Simulation summary

DFT-r2SCAN run on Be₂MnPt (space group Fm3̄m) finished: volumetric mass density = 10.08 g/cm³, E_coh per atom = 4.70 eV atom⁻¹, density of states at the Fermi energy = 0.27 per eV per atom
DFT-r2SCAN run on Bi₂CuO₄ (space group I4cm) finished: volumetric mass density = 8.35 g/cm³, E_hull (compound itself excluded from the hull) = 88 meV/atom, E_coh per atom = 3.91 eV atom⁻¹; vs experiment: Bi2CuO4 (kusachiite, P4/ncc): density = 8.5 g/cm³
DFT-PBE run on Na₅NpO₆ (space group C2/m) finished: volumetric mass density = 4.60 g/cm³, E_hull (compound itself excluded from the hull) = -79 meV/atom, E_coh per atom = 4.54 eV atom⁻¹
DFT-r2SCAN run on Ga₄MgNiPt (space group P4/mmm) finished: volumetric mass density = 8.77 g/cm³, E_coh per atom = 3.81 eV atom⁻¹, density of states at the Fermi energy = 0.227 per eV per atom
DFT-r2SCAN run on LiNdPb₆ (space group P4/mmm) finished: volumetric mass density = 10.08 g/cm³, E_hull (compound itself excluded from the hull) = 1 meV/atom, density of states at the Fermi energy = 0.24 per eV per atom
r²SCAN+rVV10 run on KNi2TeO6 (space group Ama2) finished: volumetric mass density = 4.39 g/cm³, E_hull (compound itself excluded from the hull) = 7 meV/atom, E_coh per atom = 4.38 eV atom⁻¹
r²SCAN+U run on VSbOF5 (space group I4mm) finished: volumetric mass density = 2.66 g/cm³, E_hull (compound itself excluded from the hull) = 96 meV/atom
DFT-PBE run on BrCl₄Rb (space group I4/mcm) finished: volumetric mass density = 2.40 g/cm³, E_hull (compound itself excluded from the hull) = 43 meV/atom, E_coh per atom = 2.01 eV atom⁻¹
r²SCAN+U run on Co₂F₆Li (space group P4₂nm) finished: volumetric mass density = 4.07 g/cm³, E_hull (compound itself excluded from the hull) = -3 meV/atom
DFT-r2SCAN run on zinc-blende TeZn finished: volumetric mass density = 5.60 g/cm³, E_hull (compound itself excluded from the hull) = -403 meV/atom; vs experiment: density = 5.64 g/cm³ (zincblende)
DFT-r2SCAN run on ZrWIr4 (space group P4/mmm) finished: volumetric mass density = 18.86 g/cm³, E_hull (compound itself excluded from the hull) = 8 meV/atom, E_coh per atom = 7.65 eV atom⁻¹, density of states at the Fermi energy = 0.53 per eV per atom
r²SCAN+rVV10 run on Cl₂O₂Ta (space group Cmmm) finished: volumetric mass density = 4.98 g/cm³, E_hull (compound itself excluded from the hull) = 30 meV/atom, E_coh per atom = 5.50 eV atom⁻¹
r²SCAN+rVV10 run on EuKS₂ (space group R3̄m) finished: volumetric mass density = 3.94 g/cm³, E_hull (compound itself excluded from the hull) = 19 meV/atom, E_coh per atom = 4.24 eV atom⁻¹, density of states at the Fermi energy = 0.66 per eV per atom
DFT-r2SCAN run on MgO₄ (space group P4₂2₁2) finished: volumetric mass density = 2.65 g/cm³, E_hull (compound itself excluded from the hull) = 368 meV/atom, E_coh per atom = 3.45 eV atom⁻¹
DFT-r2SCAN run on CrH₄Sc (space group P4/mmm), ISPIN = 1 finished: volumetric mass density = 3.96 g/cm³, E_coh per atom = 3.08 eV atom⁻¹, density of states at the Fermi energy = 0.52 per eV per atom
DFT-r2SCAN run on AsHf₂NiP (space group P6₃/mmc) finished: volumetric mass density = 10.62 g/cm³, E_coh per atom = 5.83 eV atom⁻¹, density of states at the Fermi energy = 0.16 per eV per atom